Calculated properties

* wurtzite AlN [P6_3mc, no. 186], Co on the Al site, charge -2, spin 1, about C1 symmetry, nucleus: N with 3 Al at 1.81 to 1.82 Å and 1 Co at 2.11 Å, 2.11 Å from the atom with the most spin: r2SCAN on HSE06 geometries ∫(ρ↑ − ρ↓) dV over the atom's Voronoi cell 0.012 electrons
* rutile TiO2, Pd on the Ti site, charge -1, spin 1/2, about D2h symmetry, nucleus: Ti with 6 O at 1.88 to 2.01 Å, 2.91 Å from the atom with the most spin, mean of 2 alike: r2SCAN on HSE06 geometries ∫(ρ↑ − ρ↓) dV over the atom's Voronoi cell 0.021 electrons